First-principles data

r²SCAN+rVV10 gives silver tin telluride (Ag3SnTe2) (C2/m) an Ag 4d contribution to N(EF) in states per eV per Ag atom of 0.008, a Sn 5s contribution to N(EF) in states per eV per Sn atom of 0.012, a Sn 5p contribution to N(EF) in states per eV per Sn atom of 0.11, a Te 5s contribution to N(EF) in states per eV per Te atom of 0.016 and a Te 5p contribution to N(EF) in states per eV per Te atom of 0.058.
r2SCAN meta-GGA predicts that Co5RuAl6 (Cmmm) has a Co 3d contribution to N(EF) in states per eV per Co atom of 0.32, a Ru 4d contribution to N(EF) in states per eV per Ru atom of 0.21 and an Al 3p contribution to N(EF) in states per eV per Al atom of 0.082.
r²SCAN+rVV10 gives lanthanum aluminum selenide (La5AlSe4) (I4/m) a La 5d contribution to N(EF) in states per eV per La atom of 0.53, a La 4f contribution to N(EF) in states per eV per La atom of 0.11, an Al 3p contribution to N(EF) in states per eV per Al atom of 0.44 and a Se 4p contribution to N(EF) in states per eV per Se atom of 0.054.
r2SCAN meta-GGA gives V4GeC2 (Cmcm) a V 3d contribution to N(EF) in states per eV per V atom of 0.95, a Ge 4s contribution to N(EF) in states per eV per Ge atom of 0.009, a Ge 4p contribution to N(EF) in states per eV per Ge atom of 0.089 and a C 2p contribution to N(EF) in states per eV per C atom of 0.057.
r2SCAN meta-GGA predicts that the La-Ni-Sn compound LaNiSn (Pnma) has a La 5d contribution to N(EF) in states per eV per La atom of 0.57, a La 4f contribution to N(EF) in states per eV per La atom of 0.083, a Ni 3d contribution to N(EF) in states per eV per Ni atom of 0.69, a Sn 5s contribution to N(EF) in states per eV per Sn atom of 0.024 and a Sn 5p contribution to N(EF) in states per eV per Sn atom of 0.55.
r2SCAN meta-GGA predicts that sodium calcium lanthanum fluoride (Na2CaLaF8) (Pmmm) has a Ca 3d contribution to N(EF) in states per eV per Ca atom of 0.016, a La 5d contribution to N(EF) in states per eV per La atom of 0.008, a La 4f contribution to N(EF) in states per eV per La atom of 0.014 and a F 2p contribution to N(EF) in states per eV per F atom of 0.49.
r²SCAN+rVV10 predicts that Ag2HgSnTe2S2 (Fmm2) has an Ag 4d contribution to N(EF) in states per eV per Ag atom of 0.008, a Hg 5d contribution to N(EF) in states per eV per Hg atom of 0.001, a Sn 5s contribution to N(EF) in states per eV per Sn atom of 0.00, a Sn 5p contribution to N(EF) in states per eV per Sn atom of 0.001, a Te 5s contribution to N(EF) in states per eV per Te atom of 0.00 and a Te 5p contribution to N(EF) in states per eV per Te atom of 0.047.
r2SCAN meta-GGA predicts that the Sc-Pt-Cu compound Sc2PtCu (P4/mmm) has a Sc 3d contribution to N(EF) in states per eV per Sc atom of 0.72, a Pt 5d contribution to N(EF) in states per eV per Pt atom of 0.19 and a Cu 3d contribution to N(EF) in states per eV per Cu atom of 0.14.